non-polar orthorhombic (Pbcn) Hf0.75Zr0.25O2 with Mg on 6.25% of the cation sites and compensating vacancies on 3.12% of the O sites, stress-free, one quasi-random Hf23Zr7Mg2O62 cell by PBEsol (remark: not checked against measurements) => shortest pseudocubic lattice parameter 4.933 angstrom, intermediate pseudocubic lattice parameter 5.200 angstrom, longest pseudocubic axis 5.663 angstrom
Y/P co-substituted HfO₂ (monoclinic, P21/c) with cation fractions of 6.25% and 6.25%, respectively, relaxed lattice parameters and positions (zero stress), one Hf₂₈Y₂P₂O₆₄ SQS, no configurational averaging by r2SCAN+rVV10 (remark: not checked against measurements) => shortest pseudocubic lattice parameter 5.146 angstrom, intermediate pseudocubic lattice parameter 5.150 angstrom, longest pseudocubic axis 5.348 angstrom
antipolar orthorhombic Pbca HfO₂ with cation fractions of 6.25% calcium and 12.5% niobium, relaxed lattice parameters and positions (zero stress), one Hf₂₆Nb₄Ca₂O₆₄ SQS, no configurational averaging by LDA (remark: not checked against measurements) => shortest pseudocubic lattice parameter 4.946 angstrom, intermediate pseudocubic lattice parameter 5.006 angstrom, longest pseudocubic axis 5.178 angstrom
P21/c HfO₂ co-doped with 12.5% Gd on the cation sublattice and 6.25% F on the anion sublattice, relaxed lattice parameters and positions (zero stress), one Hf₂₈Gd₄O₆₀F₄ SQS, no configurational averaging by r2SCAN (remark: not checked against measurements) => shortest pseudocubic lattice parameter 5.189 angstrom, intermediate pseudocubic lattice parameter 5.215 angstrom, longest pseudocubic axis 5.352 angstrom